Calculated properties

WC gives a neutral In vacancy (site 3 of 4) in trigonal In4GaAlN6 (P3m1, no. 156) (cell size N_atoms = 36) (remark: doubtful: the moment doesn't fit the electron count, so bands are partly filled on this k-mesh) a calculated gap between filled and empty levels of 0.000 eV.

PBEsol gives a neutral As-on-In antisite in InGaAs2 (P3m1) (36-atom cell) a calculated gap between filled and empty levels of 0.000 eV.